First-principles data

When SSeSn2Te2 (space group P2) is calculated with HSE06, the calculated energy gap is 1.14 eV.
We ran PBEsol on BrCsI (space group C2/m) (C2/m ordering, 100% unlike pairs) and found that its calculated energy gap is 1.88 eV.